{"compound": "magnesium atom in place of aluminum at the Σ5 [001](210) symmetric tilt grain boundary in L12 Al3Sc", "system": "solute swapped for an Al atom 1.9 Å from the plane of the boundary, one per 1.12 nm² of boundary area", "method": "DFT-r2SCAN", "remark": "not checked against measurements", "E_seg relative to a substitutional site in bulk Al3Sc (negative if bound) [eV]": -0.14}
{"compound": "amorphous In-Ga-Zn-O (In:Ga:Zn = 10:1:1)", "system": "O atom (bonded to 2 In and 1 Ga; 3.08 Å from the defect) at an O vacancy holding one H (charge -1; as H on metal; the missing O was bonded to 3 In; nearest metals Ga at 1.6 Å, In at 2.1 Å, In at 2.1 Å, In at 2.2 Å and In at 3.9 Å)", "method": "LAK on r²SCAN geometries", "remark": "such values missed their lab check; a learned potential made the glass; it may ionize in a larger cell; metals trap two of the electrons, and in HSE06 such forms are almost never as stable as charge +1", "¹⁷O quadrupole coupling constant (C_Q) [MHz]": 5.12}
{"compound": "reaction HiPr-amd* → iPr-amd* + H* on Si-terminated CoSi2(111)", "system": "HiPr-amd: N,N'-diisopropylacetamidine, iPr-amd: N,N'-diisopropylacetamidinate", "method": "RPBE//rev-vdW-DF2", "remark": "not checked against measurements", "Δ_rE for separately adsorbed species [eV]": 0.31}
{"compound": "IrSi", "space_group": "Pnma, orthorhombic", "system": "bound N–vacancy pair, with the vacancy on the Ir site,, 3 Si and 1 Ir around the nitrogen atom", "method": "DFT-r2SCAN", "remark": "rough, from a coarse k-mesh", "relaxation volume [Å3]": -2.7}
{"compound": "pristine ruthenium (0001) substrate", "system": "surface Ru atom (bonded to 9 Ru, and to Ta of the adsorbate; level with the adsorbate-free surface's top heavy atom) beside the adsorbed product of the step TaCl5 → TaCl4* + Cl*, adsorption density 0.99 nm⁻²", "method": "PBEsol ΔSCF on r²SCAN+rVV10 geometries", "remark": "its lab check passed, but had no case like this; the product may have lower forms", "binding energy E_b of the ruthenium 3d5/2 level with respect to the Fermi energy after calibration to one experimental line [eV]": 279.71, "Ru 3d5/2 binding energy shift relative to the substrate peak [eV]": -0.29}
{"compound": "gaseous AlEt2Cl", "system": "name: chlorodiethylaluminium", "method": "ωB97M-V without VV10//ωB97X-D3(BJ)", "net dipole moment [D]": 2.09}
{"compound": "gas-phase reaction InH2(NHtBu) → InH + tBuNH2", "method": "ωB97M-V//PBE0-D3(BJ)", "remark": "not checked against measurements", "ΔH_298K for the reaction [kJ mol⁻¹]": 25.8, "Gibbs free energy of reaction at 298 K and 1 bar [kJ mol⁻¹]": -15, "Gibbs free energy of reaction at 500 K and 1 bar [kJ mol⁻¹]": -44, "Gibbs free energy of reaction at 700 K and 1 bar [kJ mol⁻¹]": -71}
{"compound": "N2OSi2", "space_group": "Cmc21, orthorhombic", "system": "F-on-O substitution next to N on the O site (F_O–N_O), in the q = 0 charge state", "method": "DFT-r2SCAN", "remark": "such values missed their lab check", "initial-state N 1s BE shift vs. pristine bulk (one atom, 1.6 Å from defect center) [eV]": -2.39, "initial-state E_B(defective) − E_B(pristine) for N 1s, averaged over 2 atoms 2.3 Å from the defect center [eV]": 0.02, "initial-state E_B(defective) − E_B(pristine) for N 1s, averaged over 2 atoms 2.6 Å from the defect center [eV]": 0.34, "initial-state E_B(defective) − E_B(pristine) for N 1s, averaged over 2 atoms 3.4 Å from the defect center [eV]": -0.36, "initial-state E_B(defective) − E_B(pristine) for N 1s, averaged over 2 atoms 3.7 Å from the defect center [eV]": 0.46, "initial-state E_B(defective) − E_B(pristine) for N 1s, averaged over 2 atoms 3.8 Å from the defect center [eV]": -0.35}